Simulation summary

r2SCAN run on Cs2S2O3·H2O (C2/m) finished: average on-site force constant of Cs = 34 N/m, average on-site force constant of H = 262 N/m, average on-site force constant of S = 586 N/m, average on-site force constant of O = 382 N/m
r2SCAN run on NaLi₃(NH₂)₄ (I-4) finished: average on-site force constant of Na = 56 N/m, average on-site force constant of Li = 75 N/m, average on-site force constant of N = 521 N/m, average on-site force constant of H = 250 N/m
r2SCAN run on K₅La₄Si₄O₁₆F (I-4) finished: average on-site force constant of K = 58 N/m, average on-site force constant of La = 192 N/m, average on-site force constant of Si = 733 N/m, average on-site force constant of O = 250 N/m, average on-site force constant of F = 52 N/m
r2SCAN+rVV10 run on Ge2SiSe4 (P21/c) finished: average on-site force constant of Ge = 77 N/m, average on-site force constant of Si = 247 N/m, average on-site force constant of Se = 117 N/m
r2SCAN run on CaS₃O₁₀ (P2₁/c) finished: average on-site force constant of Ca = 102 N/m, average on-site force constant of S = 1266 N/m, average on-site force constant of O = 402 N/m
r2SCAN run on cubic ZrV₂O₇ (Pa-3) finished: average on-site force constant of Zr = 305 N/m, average on-site force constant of V = 795 N/m, average on-site force constant of O = 243 N/m
r2SCAN+rVV10 run on MgGa₂TeSe₃ (P1) finished: average on-site force constant of Mg = 91 N/m, average on-site force constant of Ga = 150 N/m, average on-site force constant of Te = 120 N/m, average on-site force constant of Se = 124 N/m
r2SCAN run on Nd₂O₂(CN₂) (P-3m1) finished: average on-site force constant of Nd = 228 N/m, average on-site force constant of C = 855 N/m, average on-site force constant of O = 170 N/m, average on-site force constant of N = 479 N/m
r2SCAN+rVV10 run on AgInTeSe (I2₁2₁2₁) finished: average on-site force constant of Ag = 48 N/m, average on-site force constant of In = 124 N/m, average on-site force constant of Te = 115 N/m, average on-site force constant of Se = 111 N/m
r2SCAN run on low-temperature monoclinic BaBiO₃ (P2₁/c) finished: average on-site force constant of Ba = 83 N/m, average on-site force constant of Bi = 298 N/m, average on-site force constant of O = 102 N/m
r2SCAN run on zircon-type LuPO₄ (I4₁/amd) finished: average on-site force constant of Lu = 259 N/m, average on-site force constant of P = 1016 N/m, average on-site force constant of O = 349 N/m
r2SCAN+U run on Ba2TaWO6 (Fm-3m) finished: average on-site force constant of Ba = 105 N/m, average on-site force constant of Ta = 490 N/m, average on-site force constant of W = 393 N/m, average on-site force constant of O = 189 N/m
r2SCAN+rVV10 run on Y2Se3 (Fddd) finished: average on-site force constant of Y = 126 N/m, average on-site force constant of Se = 99 N/m
r2SCAN run on monoclinic NaN₃ finished: average on-site force constant of Na = 48 N/m, average on-site force constant of N = 701 N/m
r2SCAN run on MgGe(PO₄)₂ (C2/m) finished: average on-site force constant of Mg = 143 N/m, average on-site force constant of Ge = 437 N/m, average on-site force constant of P = 1032 N/m, average on-site force constant of O = 375 N/m
r2SCAN run on Cr₂VS₄ (C2/m) finished: average on-site force constant of Cr = 181 N/m, average on-site force constant of V = 138 N/m, average on-site force constant of S = 158 N/m
r2SCAN+U run on 2H-CuFeO₂ finished: average on-site force constant of Cu = 170 N/m, average on-site force constant of Fe = 225 N/m, average on-site force constant of O = 217 N/m
r2SCAN+rVV10 run on TlBi₂Cl₇ (P-1) finished: average on-site force constant of Tl = 19 N/m, average on-site force constant of Bi = 124 N/m, average on-site force constant of Cl = 57 N/m
r2SCAN+rVV10 run on Ba3AlS4Cl (Pnma) finished: average on-site force constant of Ba = 68 N/m, average on-site force constant of Al = 241 N/m, average on-site force constant of S = 112 N/m, average on-site force constant of Cl = 37 N/m
r2SCAN run on Ba₃GeO₅ (P4/ncc) finished: average on-site force constant of Ba = 97 N/m, average on-site force constant of Ge = 583 N/m, average on-site force constant of O = 163 N/m
r2SCAN run on TiV2Se4 (C2/m) finished: average on-site force constant of Ti = 112 N/m, average on-site force constant of V = 125 N/m, average on-site force constant of Se = 125 N/m
r2SCAN run on Y3O4Br (Cmcm) finished: average on-site force constant of Y = 250 N/m, average on-site force constant of O = 177 N/m, average on-site force constant of Br = 42 N/m
r2SCAN+rVV10 run on Cu₂ZnSnTe₃Se (Cm) finished: average on-site force constant of Cu = 70 N/m, average on-site force constant of Zn = 83 N/m, average on-site force constant of Sn = 148 N/m, average on-site force constant of Te = 126 N/m, average on-site force constant of Se = 124 N/m
r2SCAN run on 3R-CuAlO₂ finished: average on-site force constant of Cu = 173 N/m, average on-site force constant of Al = 333 N/m, average on-site force constant of O = 294 N/m
r2SCAN+U run on YMnGaO₅ (Pbam) finished: average on-site force constant of Y = 219 N/m, average on-site force constant of Mn = 499 N/m, average on-site force constant of Ga = 306 N/m, average on-site force constant of O = 234 N/m
r2SCAN run on vimsite (CaB₂O₂(OH)₄) finished: average on-site force constant of Ca = 120 N/m, average on-site force constant of H = 273 N/m, average on-site force constant of B = 525 N/m, average on-site force constant of O = 443 N/m
r2SCAN run on MoRu3 (P-6m2) finished: average on-site force constant of Mo = 178 N/m, average on-site force constant of Ru = 200 N/m
r2SCAN+rVV10 run on Pt₂Se₃S (P-3m1) finished: average on-site force constant of Pt = 301 N/m, average on-site force constant of Se = 160 N/m, average on-site force constant of S = 172 N/m
r2SCAN run on Ba₂AlRuO₆ (Fm-3m) finished: average on-site force constant of Ba = 157 N/m, average on-site force constant of Al = 171 N/m, average on-site force constant of Ru = 510 N/m, average on-site force constant of O = 170 N/m
r2SCAN run on Ba₂ZnO₃ (C2/c) finished: average on-site force constant of Ba = 101 N/m, average on-site force constant of Zn = 176 N/m, average on-site force constant of O = 112 N/m
r2SCAN+rVV10 run on Ba2InGaSe5 (Cmc21) finished: average on-site force constant of Ba = 74 N/m, average on-site force constant of In = 99 N/m, average on-site force constant of Ga = 140 N/m, average on-site force constant of Se = 92 N/m
r2SCAN run on wollastonite (CaSiO3) (P-1) finished: average on-site force constant of Ca = 142 N/m, average on-site force constant of Si = 752 N/m, average on-site force constant of O = 315 N/m